LDA run on tetragonal ScMn2AlAs (I4mm, no. 107), ferromagnetic configuration finished: enthalpy of formation = -0.35 eV/atom
LDA run on GaIn2BN4 (Pmm2) (remark: doubtful: it includes the strain energy of another functional's geometry) finished: enthalpy of formation = 0.08 eV/atom
LDA run on orthorhombic CdHgZnSe3 (Imm2, no. 44) finished: enthalpy of formation = -0.45 eV/atom
PBEsol run on trigonal Cu2ZnSiO4 (P-3m1, no. 164) finished: enthalpy of formation = -1.05 eV/atom
PBE run on monoclinic Ge2Sb2Se2Te3 (Cm, no. 8) finished: enthalpy of formation = -0.11 eV/atom
SevenNet-l3i5+D3(BJ) (machine-learned potential) run on rhombohedral HfSiC2 (R3m, no. 160) finished: enthalpy of formation = -0.07 eV/atom
PBEsol run on orthorhombic SnGe2WO8 (Cmm2, no. 35) finished: enthalpy of formation = -1.75 eV/atom
PBE run on orthorhombic TiV2NbO8 (Pmmm, no. 47) finished: enthalpy of formation = -2.58 eV/atom